DFT results

* CH3N adsorbed on Mo(111): rev-vdW-DF2 shortest bond from adsorbate N to surface Mo 2.09 Å, longest C-H bond length within the adsorbate 1.12 Å, C-N bond length within the adsorbate 1.47 Å